First-principles data

compound	symmetry	method	heat of formation [eV atom⁻¹]
ordered Ge₀.₅Si₀.₅O₂	P222₁, #17	HSE06	-2.30